B replacing C (BC) in 4H-SiC (1×10²⁰ cm⁻³ defects of charge -1 on quasi-cubic C sites of the 4H lattice, mean over crystal directions, ignoring scattering by free carriers) was studied in HSE06 (partly with r2SCAN force constants) + T-matrix and Boltzmann transport (remark: the same calculation in r2SCAN missed its lab check on dopants that give free carriers; the change in the bonds probably reaches beyond the atoms calculated), where its lattice thermal conductivity at room temperature with defect scattering from the mass difference only equals 471 W/m-K.